DFT results

crystal & case & theory & remark & result \\
\hline
interstitial boron just below the silicon-terminated (111) surface of NiSi$_2$ & B in its lowest-energy position at 2.58–5.16 Å depth, 2.0 atoms nm⁻² & rev-vdW-DF2 & - & Δz of B from the topmost clean-surface atoms (positive outward) -3.94 Å; r(B–nearest Si) 1.87 Å; r(B–nearest Ni) 2.02 Å; net Bader charge of B -1.14 e \\
subsurface interstitial B under the TiN(100) surface & 1.4 B atoms/nm², most stable site 2.15 to 4.3 Å deep & rev-vdW-DF2 & - & Δz of B from the topmost clean-surface atoms (positive outward) -3.42 Å; r(B–nearest N) 1.52 Å; r(B–nearest Ti) 1.96 Å; net Bader charge of B 1.57 e \\
atomic boron on W(110) & 1.8 B atoms per nm², energetically preferred site & rev-vdW-DF2 & - & Δz of B from the topmost clean-surface atoms (positive outward) 1.26 Å; r(B–nearest W) 2.10 Å; net Bader charge of B -0.67 e \\
subsurface boron occupying an interstitial position in Cu(100) & B in its lowest-energy position at 2.15–4.3 Å depth, 1.7 atoms nm⁻² & rev-vdW-DF2 & - & Δz of B from the topmost clean-surface atoms (positive outward) -3.45 Å; r(B–nearest Cu) 1.95 Å; net Bader charge of B -0.15 e \\
the transition state for diffusion of B into the Al-terminated γ-TiAl(110) surface & indices of the four-atom cell, 1.5 B atoms/nm², between its most stable site on the surface and that up to 2.15 Å deep & rev-vdW-DF2 & - & Δz of B from the topmost clean-surface atoms (positive outward) -1.92 Å; r(B–nearest Al) 2.01 Å; r(B–nearest Ti) 2.02 Å; net Bader charge of B -2.35 e \\
subsurface boron occupying an interstitial position in Ir(100) & B in its lowest-energy position at 2.15–4.3 Å depth, 1.7 atoms nm⁻² & rev-vdW-DF2 & the real surface reconstructs, unlike this one & Δz of B from the topmost clean-surface atoms (positive outward) -3.68 Å; r(B–nearest Ir) 2.06 Å; net Bader charge of B 0.36 e \\